Calculated properties

Task: estimate the r2SCAN+rVV10 result for Ba4BiAsO (space group Cmcm).
Answer: Bader partial charge averaged over Ba sites 1.31 e, Bader partial charge averaged over Bi sites -1.85 e, Bader partial charge averaged over As sites -1.93 e and Bader partial charge averaged over O sites -1.48 e

Q: What does r2SCAN meta-GGA give for marcasite-type RuN2?
A: The Bader partial charge averaged over Ru sites is 1.22 e and the Bader partial charge averaged over N sites is -0.61 e.

Q: What does r2SCAN+rVV10 give for C16H18 (space group P21/c)?
A: The Bader partial charge averaged over C sites is -0.03 e and the Bader partial charge averaged over H sites is 0.03 e.

Q: What does r2SCAN meta-GGA give for orthorhombic Ba3NpN4 (space group Pmn2_1)?
A: The Bader partial charge averaged over Ba sites is 1.37 e, the Bader partial charge averaged over Np sites is 2.14 e and the Bader partial charge averaged over N sites is -1.57 e.

Task: estimate the r2SCAN meta-GGA result for trigonal LaY2P3 (space group P-3m1).
Answer: Bader partial charge averaged over La sites 1.70 e, Bader partial charge averaged over Y sites 1.87 e and Bader partial charge averaged over P sites -1.81 e

Task: estimate the r2SCAN meta-GGA result for tetragonal HfTaN (space group P4/nmm).
Answer: Bader partial charge averaged over Hf sites 1.90 e, Bader partial charge averaged over Ta sites 0.06 e and Bader partial charge averaged over N sites -1.95 e

Q: What does r2SCAN+U give for monoclinic MnP2O6 (space group C2/c)?
A: The Bader partial charge averaged over Mn sites is 1.65 e, the Bader partial charge averaged over P sites is 3.88 e and the Bader partial charge averaged over O sites is -1.57 e.

Task: estimate the r2SCAN+U result for triclinic Cr7(PO4)6 (space group P-1).
Answer: Bader partial charge averaged over Cr sites 1.80 e, Bader partial charge averaged over P sites 3.89 e and Bader partial charge averaged over O sites -1.50 e